Simulation summary

At the DD-PBE0 on HSE06 geometries level, P on Ge's site next to a vacancy of Si in zinc-blende SiGe (space group F-43m) (an ordered alloy, charge 0, spin 1/2, about Cs symmetry, nucleus: Si with 4 Ge at 2.39 to 2.41 Å, 2.4 Å from the atom with the most spin, mean of 2 alike) (remark: the isotropic part lacks core polarization) shows an isotropic hyperfine interaction with the ²⁹Si nucleus of -9.24 MHz and a silicon-29 dipolar hyperfine coupling constant (A∥ − A_iso)/2 of -4.06 MHz.